We ran r2SCAN on GaZn₂PtLa (Imm2) and found that its volume-normalized absorption cross section of a small nanosphere in water (400–700 nm) is 23 μm²/μm³ and its volume-normalized absorption cross section of a small nanosphere in water (700–1350 nm) is 3.9 μm²/μm³.
When Zn₆TaZr (P4/mmm) is calculated with r2SCAN, the volume-normalized absorption cross section of a small nanosphere in water (400–700 nm) is 16 μm²/μm³ and the volume-normalized absorption cross section of a small nanosphere in water (700–1350 nm) is 7.1 μm²/μm³.
We ran r2SCAN on Ir₂Nd (Fd3̄m) and found that its volume-normalized absorption cross section of a small nanosphere in water (400–700 nm) is 11 μm²/μm³ and its volume-normalized absorption cross section of a small nanosphere in water (700–1350 nm) is 2.7 μm²/μm³.
We ran r2SCAN on PdPt4Sb2 (P4/mmm) and found that its volume-normalized absorption cross section of a small nanosphere in water (400–700 nm) is 12 μm²/μm³ and its volume-normalized absorption cross section of a small nanosphere in water (700–1350 nm) is 5.2 μm²/μm³.